Simulation summary

[r²SCAN on r²SCAN+rVV10 geometries] α-cristobalite SiO₂(101) surface with 4.9 single silanol groups per nm², C atom (in a molecule with no bond to the surface; bonded to 3 H and C; C-C 1.52 Å) of intact adsorbed Zr(NEtMe)4, coverage 0.61 × 10¹⁴ cm⁻² (remark: at best metastable, as a reacted form is lower): Bader atomic charge q(C) in the electronic ground state = 0.04 e, C Bader charge (core-hole state, incl. hole charge) = -1.13 e, ΔN_Bader of the adsorbate (core-hole state minus ground state, overestimates charge transfer) = 0.06
[r²SCAN on r²SCAN+rVV10 geometries] β-Si₃N₄(101̄0) surface with 4.5 NH₂ and 4.5 NH groups per nm², C atom (bonded to 3 H and In; C-In 2.19 Å) of intact adsorbed InMe3, coverage 0.76 × 10¹⁴ cm⁻²: Bader atomic charge q(C) in the electronic ground state = -0.42 e, C Bader charge (core-hole state, incl. hole charge) = -1.19 e, ΔN_Bader of the adsorbate (core-hole state minus ground state, overestimates charge transfer) = 0.09
[r²SCAN on r²SCAN+rVV10 geometries] pristine α-Al₂O₃(0001), C atom (in CO; bonded to O, and to Al of the surface) of the adsorbed product of the step CCTBA → CO* + C11H10Co2O5* (CCTBA dissociates at its Co-C bond), coverage 0.73 × 10¹⁴ cm⁻² (remark: the product may have lower forms): Bader atomic charge q(C) in the electronic ground state = 1.09 e
[r²SCAN on r²SCAN+rVV10 geometries] bare monoclinic HfO2(-111), C atom (in C2H6N; bonded to 3 H and N; one of 2 alike) of the adsorbed product of the step ZrCp(NMe2)3 → Zr(C5H5)(NMe2)2* + NMe2*, coverage 0.76 per nm² (remark: the product may have lower forms): Bader atomic charge q(C) in the electronic ground state = 0.39 e, C Bader charge (core-hole state, incl. hole charge) = -0.76 e, ΔN_Bader of the adsorbate (core-hole state minus ground state, overestimates charge transfer) = 0.18, range of initial-state C 1s core-level shifts among like atoms (max − min) = 0.14 eV